Computed values

When orthorhombic InPt$_{2}$Cd (space group Pmm2) is calculated with PET-OMat-S (machine-learned potential), the frequency of the lowest Γ-point optical mode (negative values denote imaginary frequencies) is 26.02 cm-1.
We ran PBEsol+D4 on tetragonal ordered Cs$_{0.5}$Rb$_{0.5}$NaS (space group P4mm) (remark: without LO-TO splitting) and found that its highest optical phonon frequency at Γ is 224 cm-1.
When Ag3Pd5Ni2 (space group Pm) is calculated with GGA-PBEsol, the D(E) averaged from about 0.4 eV below to about 0.4 eV above E$_{F}$ is 1.119 states/eV per atom, the spin polarization P close to the Fermi level is -33.71 %, the frequency of the highest optical mode at Γ in the computed cell is 249.8 cm-1, the maximum local spin moment is 0.724 μ_B and the energy of mixing ΔE$_{mix}$ (reference states: Pd$_{4}$Ni and Ag$_{4}$Ni, both in space group R$\bar{3}$m) is -0.687 meV per atom.
When CaCdCu4O6 (space group Pmm2) (+1.5% biaxial strain in the (100) plane) is calculated with OFR2, the calculated electronic band gap is 0.00 eV.
When tetragonal Sn$_{2}$Ru$_{2}$LaSc (space group P4mm) is calculated with DFT-LDA, the ΔE$_{f}$ is -0.52 eV atom⁻¹.
When CuZnAs (space group P63mc) (+2.4% biaxial strain in the (11-20) plane, other dimensions held) is calculated with r2SCAN+D4, the D(E) averaged from about 0.2 eV below to about 0.2 eV above E$_{F}$ is 0.056 states/eV per atom.
When rhombohedral Bi$_{2}$S$_{2}$Se (space group R$\bar{3}$m) (uniaxial [1$\bar{1}$00] strain of +1.6%, laterally clamped) is calculated with rev-vdW-DF2, the calculated electronic band gap is 0.47 eV.
When h-BN (space group P63/mmc) (at 8 GPa) is calculated with HSE (remark: doubtful: the step to a band edge, which was taken from another method's bands, may not hold here), the calculated electronic band gap is 5.39 eV. In experiments on BN (hexagonal, P63/mmc) at ambient pressure, the band gap is 6.4 eV (approximate).
When LaNi2As2 (space group I4/mmm) is calculated with BLYP, the D(E) averaged from about 0.2 eV below to about 0.2 eV above E$_{F}$ is 0.525 states/eV per atom.
When Ca4AuZn (space group P4/mmm) is calculated with MS2, the D(E) averaged from about 0.2 eV below to about 0.2 eV above E$_{F}$ is 0.860 states/eV per atom.
When hexagonal Pd$_{2}$Ge (biaxial ε$_{∥}$ = -2%, (0001) plane) is calculated with GGA-PBEsol, the D(E) averaged from about 0.2 eV below to about 0.2 eV above E$_{F}$ is 0.215 states/eV per atom, the strain energy E$_{s}$ is 3.557 meV per atom and the direction-averaged in-plane stress σ$_{ip}$ (positive for tension) is -2.241 GPa.
We ran r2SCAN+D3(BJ)-ATM on orthorhombic ordered Na$_{2}$AgBr$_{0.5}$Cl$_{2.5}$ (space group Cmmm) (remark: doubtful: it includes the strain energy of another functional's geometry) and found that its energy of mixing ΔE$_{mix}$ (reference states: Na$_{2}$AgCl$_{3}$ and Na$_{2}$AgBr$_{3}$, both in space group I4/mmm) is -3.208 meV per atom.